crystal; symmetry; case; theory; remark; result
NiAl (nickel monoaluminide); No. 221; freestanding 0.61-nm-thick (110)-oriented thin film, 3-atomic-layer slab, ordered N adsorption on the top side at a coverage of 8.6 × 10¹⁴ atoms/cm²; PBEsol on rescaled r2SCAN geometries; this method missed its lab check on elements' work functions; WF (avg. of top and bottom faces) 5.32 eV
BN (boron nitride); No. 216; fully relaxed (111)[-1-12] shear deformation; DFT-r2SCAN; -; "E_strain at shear strain γ = 21% 320.2 meV atom⁻¹; E_strain at shear strain γ = 23.2% 390.7 meV atom⁻¹; E_strain at shear strain γ = 24% 416.9 meV atom⁻¹; E_strain at shear strain γ = 24.5% 434.1 meV atom⁻¹; E_strain at shear strain γ = 24.9% 449.5 meV atom⁻¹"
Ni2Ga3; No. 164; -; DFT-PBEsol; not checked against measurements; "AFS (sum of spin-up and spin-down) 23.8 Å⁻²; ⟨vF⟩ 7.91 ×10⁵ m/s; g(EF), electronic density of states per atom at the Fermi level 0.287 states/(eV atom)"
β-Si3N4(0001) with 6.0 OH/nm² and 6.0 NH/nm²; -; "reaction Ru(tmm)(CO)3 → Ru(tmm)(CO)2* + CO (Ru(tmm)(CO)3 = tricarbonyl(trimethylenemethane)ruthenium) at a full inhibitor layer of bis(dimethylamino)dimethylsilane (bound by SiMe2(NMe2)2 + H* → SiC4H12N* + C2H7N; 2.0 per nm²), less one molecule per cell,, lateral cell area: 1.50 nm²"; optB88-vdW//r2SCAN+rVV10; "not checked against measurements; the reference layer relaxed to a lower form; the slab has a lower form"; "TS energy relative to separated reactants 0.68 eV; activation energy Ea referenced to the adsorbed state 1.60 eV; inhibitor-induced shift in transition-state energy (inhibited minus uninhibited surface, each at its best site) -0.26 eV; ΔE, separated reactants → adsorbed products 0.49 eV; net reaction energy with reactants and products at infinite separation 0.50 eV"
monoclinic zirconium oxide; -; C–C defect pair (C_O–C_O), charge +2, on the O site with 3 Zr at 2.05 to 2.16 Å, atom: Zr with 5 O at 2.04 to 2.14 Å and 2 C at 2.36 to 2.38 Å, 2.4 Å from the defect; DFT-r2SCAN; -; "net Bader charge on Zr in the ground state 2.56 e; change in Zr Bader charge relative to the perfect crystal -0.10 e"
amorphous In-Zn oxide (In:Zn = 1:3); -; "Zn atom (bonded to 4 O; 3.31 Å from the defect) at an O vacancy holding one H (charge -1; as H on metal; the missing O was bonded to 3 In and 1 Zn; nearest metals In at 1.7 Å, Zn at 2.0 Å, Zn at 2.2 Å, Zn at 2.7 Å and Zn at 3.0 Å)"; LAK on r2SCAN geometries; "such values missed their lab check; a learned potential made the glass; it may ionize in a larger cell; metals trap two of the electrons, and in HSE06 such forms are almost never as stable as charge +1"; ⁶⁷Zn quadrupole coupling C_Q (eQV_zz/h) 16.4 MHz
pristine W(110) compared to a-SiO2 with a surface OH density of 4.1 per nm²; -; "initial uptake of Hf(NO3)4 after the inhibitor aniline (100 Pa; a layer with a one-molecule gap in each cell wherever it stays), precursor partial pressure 10 Pa"; transition-state theory on r2SCAN+rVV10 (no better than guessing on published processes); "this method missed its lab check on sticking probabilities; first steps on ideal surfaces, not a film's selectivity; one patch of a glass that a learned potential made; the slab has a lower form; this approach missed its lab check on selectivity; uptake on W(110) may be too high"; "log10 uptake rate on W(110) minus log10 uptake rate on SiO2 at 250 °C 2.6; log10 uptake rate on W(110) minus log10 uptake rate on SiO2 at 350 °C 3.2"
gas-phase reaction [AlH2Et]2 → 2 AlH2Et; -; -; a collision-limit estimate on CCSD(T)//PBE0-D3(BJ); not checked against measurements; "log₁₀ of the upper-bound high-pressure-limit rate coefficient in s⁻¹ at 200 °C 3.4; log₁₀ of the upper-bound high-pressure-limit rate coefficient in s⁻¹ at 300 °C 6.3; log₁₀ of the upper-bound high-pressure-limit rate coefficient in s⁻¹ at 400 °C 8.3"